DFT results

When Mo substituting for Ti at the (113) twin boundary in C54 TiSi2 (substituting on the most compressed Ti site, one solute atom per 0.72 nm², with a the shortest axis and c the longest) is calculated with DFT-r2SCAN (remark: not checked against measurements), the bulk-to-segregation-site energy difference for the solute, substitutional in bulk TiSi$_2$ as reference (negative = exothermic segregation) is 0.27 eV.